## ordered Zn₀.₂Cd₀.₈S₀.₂Se₀.₂Te₀.₆ in #8, same cell size and shape as Mg₄ZnSSeTe₃
DFT-r2SCAN results
remark: without LO-TO splitting
highest phonon wavenumber at q = 0 (without LO–TO splitting): 278 cm^-1

## Au₃Li in #123
DFT-r2SCAN results
remark: without LO-TO splitting
highest phonon wavenumber at q = 0 (without LO–TO splitting): 369 cm^-1